According to r2SCAN+D3(BJ), AlSnSe₃ (No. 162) (using the InSnSe₃ cell parameters) has an average distance from each atom to its closest neighbor of 2.614 angstrom and a ⟨d⟩ from the Al site to its 6 NNs of 2.654 angstrom.
According to PBEsol, TaCuAl (No. 107) has an atomic volume of 14.5 Å3/atom.
At the MACE-MPA-0 (machine-learned potential) level, Si2Ge3C (Imm2) shows an atomic volume of 17.7 Å3/atom.
According to SevenNet-l3i5 (machine-learned potential), RhAg₃Zn₄ (No. 123) has an atomic volume of 15.8 Å3/atom.
According to r2SCAN, AgCu₂I₄ (No. 111) (-1.2% biaxial strain parallel to (001)) has a min. optical phonon freq. at Γ (imag. as negative) of 41.31 cm-1.
At the SCAN+rVV10 level, ZrMoS3Te (P3m1) (at 4 GPa) (remark: doubtful: a missing or small moment may come from starting with too little spin, or none) shows a net magnetization of 0.00 μ_B/atom.
At the PBEsol level, In₅PAs₂Sb₂ (No. 12) (sheared by +6.75% between the [001] and [010] axes) shows a N(E) within ~0.2 eV of E_F of 0.481 states/eV per atom, a strain energy of 10.32 meV/atom and a τ of 1.980 GPa.
At the LDA level, SrPtSb (P-6m2) shows an atomic volume of 25.3 Å3/atom.
At the MS1 level, AlPtCu4 (F-43m) shows a formation energy per atom of -0.20 eV per atom.
At the HSE06 level, SrAgP (P-6m2) (on the lattice of SrPdP) shows a calculated energy band gap of 0.00 eV.
According to EAM (force field), CuAl₅ (No. 47) has an atomic volume of 15.9 Å3/atom.
According to r2SCAN+SOC, TaNbMo (No. 74) has a N(E) within ~0.2 eV of E_F of 0.449 states/eV per atom.
According to PET-OMat-S (machine-learned potential), SrAl₂C₂ (No. 164) (+1.6% biaxial strain parallel to (0001)) has a strain energy of 5.950 meV/atom and an average in-plane stress (tensile positive) of 3.900 GPa.
At the PBEsol+D3(BJ) level, GaAl₂BN₄ (No. 121) (-3% biaxial strain parallel to (001)) shows an atomic volume of 9.0 Å3/atom.
At the TM level, MgZn₂O₃ (No. 119) (8 GPa) shows an atomic volume of 11.3 Å3/atom.
According to PET-OMat-S (machine-learned potential), TaIrCo₄ (No. 216) has a polycrystalline P-wave velocity of 4.808 km/s, a speed of sound (shear waves, polycrystal) of 2.564 km/s and a Debye temperature derived from elastic moduli of 368.8 K.